First-principles data

formula & symmetry & system & theory & remark & result \\
\hline
hexagonal gallium mononitride & - & Ir$_{\mathrm{Ga}}$ defect, charge +2, no free-carrier scattering, averaged over directions & HSE06 (partly with r²SCAN force constants) + T-matrix and Boltzmann transport & the same calculation in r2SCAN missed its lab check on dopants that give free carriers; the defect's scattering is probably a little low; from a small supercell, whose images affect the defect strongly & threshold defect concentration (lowering the lattice thermal conductivity at 300 K by 10%) 2.5e+18 cm⁻³; threshold defect concentration (lowering the lattice thermal conductivity at 300 K by 50%) 4.5e+19 cm⁻³ \\
low-density non-crystalline InGaZnO$_{4}$ (mass density 4.75 g/cm³) & - & O atom (bonded to 1 In, 1 Ga and 1 Zn; 3.50 Å from the defect) at an O vacancy (charge 0; the missing O was bonded to 2 In, 1 Ga and 1 Zn; nearest metals Zn at 1.8 Å, Ga at 1.9 Å, In at 2.6 Å, In at 2.6 Å and Ga at 3.3 Å) & HSE06 on r²SCAN geometries & such values missed their lab check; a learned potential made the glass & quadrupole coupling C_Q of ¹⁷O 4.52 MHz \\
pristine RuAl (110) facet & - & Cl atom (bonded to Al and 2 Ru of the surface) of reacted SiCl2 (split into ClSi (on Al and Ru) and Cl (on Al and Ru)), coverage 1.00 per nm² & r²SCAN ΔSCF on r²SCAN+rVV10 geometries & not checked against measurements; other products may be lower & core-level Cl 2p3/2 binding-energy shift (relative to Cl bonded to Si in gaseous SiCl2, after adding the adsorbate-free surface's work function) -2.56 eV; initial-state part of the Cl 2p3/2 shift (relative to Cl bonded to Si in gaseous SiCl2, after adding the adsorbate-free surface's work function) 0.53 eV; final-state (screening) part of the Cl 2p3/2 shift (relative to Cl bonded to Si in gaseous SiCl2, after adding the adsorbate-free surface's work function) -3.09 eV \\
rutile TiO2 with 1 Ba for Ti and 2 Ta for Ti in 8 formula units & - & lowest arrangement found, stress-free, space group Cm, the ideal rutile cell's axes a ≤ b & PBEsol on r²SCAN+rVV10 geometries & not checked against measurements; the rutile cell is probably only metastable; the rutile cell is partly reconstructed & mean Born effective charge of Ba along a 2.71 e; mean Born effective charge of Ba along b 2.71 e; mean Born effective charge of Ba along c 3.21 e; mean Born effective charge of O along a -2.42 e; mean Born effective charge of O along b -2.42 e; mean Born effective charge of O along c -3.01 e \\
Al at the Σ5 (310)[001] symmetric tilt grain boundary in fcc Cu & - & substituting for Cu, 2.47 solute atoms per nm² & r²SCAN + Landauer transport & this method missed its lab check on pure metals' clean boundaries; the functionals differ widely on the added resistance; may not be converged & specific resistance added to the clean boundary's -0.001 fΩ m²; specific resistance 0.151 fΩ m²; mean electron reflection probability 14.8 %; Landauer conductance per area 0.9758 ×10¹⁵ S/m² \\
gas-phase dissociation SiH3(OSiMe3) → SiH2(OSiMe3) + H & - & - & B2GP-PLYP-D3(BJ)//ωB97X-D3(BJ) & not checked against measurements & bond dissociation energy at 0 K 3.85 eV \\
zirconium monosilicide (ZrSi) & Cmcm, orthorhombic & V$_{\mathrm{Si}}$ defect & GGA-PBEsol & the same calculation in r2SCAN missed its lab check on diffusion in compounds & effective formation energy (stoichiometric crystal at 300 °C) 2.44 eV \\
TiN(100) (clean surface) & - & Mo(C6H6)2 adsorbed on a full inhibitor layer of aniline (bound by aniline → C6H6N* + ½ H2; 4.5 per nm²), less one molecule per cell,, 1.78 nm² cell & rev-vdW-DF2//r²SCAN+rVV10 & not checked against measurements; a structure isn't fully relaxed & molecular adsorption energy (negative if bound) -0.62 eV \\
gas-phase reaction Hf(NEt2)4 → Hf(NEt2)3 + NEt2 & - & - & a collision-limit estimate on r²SCAN-D4//PBE0-D3(BJ) & not checked against measurements & log10 of an upper bound on the high-pressure rate constant in s⁻¹ (200 °C) -18.9; log10 of an upper bound on the high-pressure rate constant in s⁻¹ (300 °C) -12.0; log10 of an upper bound on the high-pressure rate constant in s⁻¹ (400 °C) -7.1 \\
single Bi atom adsorbed on a suspended 2H-WS$_{2}$ monolayer & - & - & r²SCAN+rVV10 & - & most stable charge with Fermi level in mid gap 0.00 e \\
the Ta adatom on Si-terminated C40 TaSi2(10-10) & - & top atoms shifted to the lowest form found in the cut's own cell & r²SCAN + transition-state theory with r²SCAN vibrations & this method missed its lab check on pure metals' adatoms; its lowest form is Ta on Si's site plus Si adatom; a lower path may exist; may not be converged with the cell's size; uses lower magnetic states in which it wasn't relaxed; this form of the face wouldn't be stable in equilibrium & log10 of the defect's own diffusion coefficient in cm²/s at 300 °C (along [010]) -14.2; log10 of the surface mass-transport diffusivity δD in cm³/s at 100 °C (along [010], stoichiometric crystal) -52.1; log10 of the surface mass-transport diffusivity δD in cm³/s at 300 °C (along [010], stoichiometric crystal) -37.0; log10 of the surface mass-transport diffusivity δD in cm³/s at 400 °C (along [010], stoichiometric crystal) -32.8 \\
β-Si$_{3}$N$_{4}$(0001) with 6.0 × 10¹⁴ cm⁻² OH and 6.0 × 10¹⁴ cm⁻² NH & - & reaction EtOH → OEt* + H* (by O-H scission, opening one of the surface's Si-N bonds; EtOH = ethanol), 1.50 nm² cell, gas at 10 Pa & transition-state theory on rev-vdW-DF2//r²SCAN+rVV10 & this method missed its lab check on sticking probabilities; the product can fall back, so it assumes a further step that takes 1 s; the slab has a lower form; with estimated vibrations & log10 of the net rate per site in s⁻¹, ignoring competing reactions (150 °C) -18.7; log10 of the net rate per site in s⁻¹, ignoring competing reactions (250 °C) -17.6; log10 of the net rate per site in s⁻¹, ignoring competing reactions (350 °C) -16.9; log10 of the net rate per site in s⁻¹, ignoring competing reactions (450 °C) -16.4 \\
clean ruthenium (0001) surface & - & tetrakis(tert-butoxo)hafnium adsorbed on a full inhibitor layer of butylphosphonic acid (bound by BuPO3H2 → PC4H10O3* + ½ H2; 5.7 per nm²), less one molecule per cell,, 1.57 nm² cell, gas at 10 Pa & transition-state theory on optB88-vdW//r²SCAN+rVV10 & not checked against measurements; the reference layer relaxed to a lower form; with estimated vibrations & log10 of the equilibrium fractional coverage by the intact molecule, ignoring reactions (250 °C) -6.3 \\
gaseous CaMe & - & name: methylcalcium & binary-encounter-Bethe (BEB) theory on Hartree-Fock orbitals with an ωB97M-V threshold & not checked against measurements & total electron-impact ionization cross section at 8 eV 1.81 Å²; total electron-impact ionization cross section at 10 eV 3.04 Å²; total electron-impact ionization cross section at 12 eV 4.07 Å²; total electron-impact ionization cross section at 15 eV 5.45 Å²; total electron-impact ionization cross section at 20 eV 7.11 Å²; total electron-impact ionization cross section at 30 eV 8.58 Å² \\
gaseous tBuCl & - & name: tert-butyl chloride & ωB97M-V without VV10//ωB97X-D3(BJ) & - & dipole moment 2.18 D; mean static electronic polarizability 9.95 Å³ \\
B19 MoPt & - & - & r²SCAN + spin-orbit coupling & not checked against measurements & squared Drude plasma energy (along a) 25.9 eV²; squared Drude plasma energy (along b) 38.0 eV²; squared Drude plasma energy (along c) 10.6 eV² \\
amorphous In-Ga-Zn oxide (In:Ga:Zn = 1:1:2) & - & Zn atom (neighbours O at 1.93, 1.94, 1.97 and 2.07 Å; nearest metal Zn at 2.87 Å; 2.25 Å from the defect) at interstitial H (charge +1; as a hydroxyl; nearest metals Zn at 2.2 Å, Zn at 2.5 Å, Zn at 2.5 Å, In at 2.7 Å and Zn at 3.1 Å) & r²SCAN & not checked against measurements; a learned potential made the glass; without the cell's charged background, about 0.2 eV higher per unit of positive charge; with the core hole its sign may differ & initial-state Zn 1s binding-energy shift (relative to its element's mean in the defect-free film) -0.13 eV; initial-state Zn 1s binding-energy shift (relative to the same atom without the defect) 0.41 eV \\
vapor-phase conversion of MoO$_{2}$F$_{2}$ and Si$_{2}$H$_{6}$ into MoH(O)$_{2}$F and SiH$_{3}$SiH$_{2}$F by exchange of ligands & - & - & ωB97M-V//ωB97X-D3(BJ) & - & Eckart tunneling factor at the highest transition state (100 °C) 1; Eckart tunneling factor at the highest transition state (200 °C) 1; Eckart tunneling factor at the highest transition state (300 °C) 1; Eckart tunneling factor at the highest transition state (400 °C) 1 \\
monoclinic gallium sesquioxide & - & Mg$_{\mathrm{Ga}}$ defect, charge +1, spin 1, on the Ga site with 6 O at a mean 2.00 Å, about C1 symmetry, nucleus: Ga with 4 O at 1.81 to 1.92 Å, 1.92 Å from the atom with the most spin & DD-PBE0 on HSE06 geometries & - & quadrupole coupling eQVzz/h of ⁶⁹Ga 37.7 MHz; net spin on the atom (in its Voronoi cell) -0.006 electrons \\
gas-phase dissociative electron attachment e⁻ + Ta(NtBu)H3 → Ta(NtBu)H2 + H⁻ & - & - & CCSD(T)//ωB97X-D3(BJ) & not checked against measurements & thermochemical threshold energy at 0 K 2.71 eV \\
gaseous SnF2I⁻ & - & singlet, anion of: difluoroiodotin & ωB97X-D3(BJ) & - & harmonic wavenumber (mode 1 of 6 in ascending order) 106 cm-1; harmonic wavenumber (mode 2 of 6 in ascending order) 112 cm-1; harmonic wavenumber (mode 3 of 6 in ascending order) 176 cm-1; harmonic wavenumber (mode 4 of 6 in ascending order) 190 cm-1; harmonic wavenumber (mode 5 of 6 in ascending order) 502 cm-1; harmonic wavenumber (mode 6 of 6 in ascending order) 523 cm-1 \\
the product complex of the gas-phase reaction Hf(N(CH3)2)3Cp + HOSiH2OSiH2OH → Hf(OSiH2OSiH2OH)(N(CH3)2)3 + CpH & - & singlet; second reactant: a molecular model of a pair of neighbouring silanols; surface modeled: silica & ωB97X-D3(BJ) & - & H-C distance (bond that the reaction forms) 1.11 Å; H-C Mayer bond order (bond that the reaction forms) 0.90 \\
isolated system of one neutral oxygen atom and one neutral hafnium atom & - & lowest electronic state found, relative to the separate atoms & scalar-relativistic LDA & not checked against measurements; lacks spin-orbit coupling, which matters here & interaction energy (0.8 Å apart) 138.5 eV; interaction energy (0.9 Å apart) 76.43 eV; interaction energy (1 Å apart) 41.28 eV; interaction energy (1.1 Å apart) 20.03 eV; interaction energy (1.2 Å apart) 6.946 eV; interaction energy (1.3 Å apart) -1.131 eV \\
otherwise H-covered 4H-SiC(0001) with bilayer steps & - & reaction SiH2Cl2(g) → SiHCl2* + H* (dissociative adsorption; SiHCl2 goes to the C atom and H to the Si atom) at an atom of a step's edge and the lower terrace's nearest (bare C and bare Si), 2.62 nm² cell & r²SCAN+rVV10 & not checked against measurements & adsorption energy before reaction (negative if bound) -0.38 eV; reaction energy (from the separated reactants to the product) -3.26 eV \\